Computed values

EAM (force field) gives trigonal Fe7Ni2 in P-3m1 an average volume per atom of 11.2 Å³/atom.

DFT (LDA) gives monoclinic Mo4Nb2TaW in P2/m an average volume per atom of 15.9 Å³/atom.